Simulation summary

crystal, space group, system, functional, remark, computed band gap [eV]
Ir3Ni, Pmmm, "(110) surface, 8.7 Å film", LDA, -, 0.00
CsYbI3, "Pnma, #62", -, HSE06, 4f levels left out, 5.19
V5Ir, Cmmm, "(100) surface, 6.4 Å film", r2SCAN+rVV10, -, 0.00
IrIn2O6, Pnnm, -, r2SCAN+D3(BJ), -, 0.00
Hf6TiMnPd4, "I4mm, #107", -, r2SCAN, not the ground state; doubtful, 0.00
FeCoPdNi, "P4mm, #99", "(110) face, 3.6 Å film", HSE06, -, 0.00
InAlGa2SbAs3, Pmm2, -, PBEsol, doubtful: the gap is so narrow that the bands may be crossed or inverted, 0.09
TiNbGe, "I4/mmm, #139", -, HSE06, -, 0.00
Li3AcAsP, "C2/m, #12", -, HISS, -, 1.38
Tl2MnSnCl6, R-3, "(11-20) surface, 11.1 Å film", HSE06, not the ground state, 3.71
CsTl2NbTe4, "I-42m, #121", "(100) face, 16.4 Å film", optB88-vdW, -, 1.24
Sc2SbTe, "R3m, #160", -, HSEsol, -, 0.00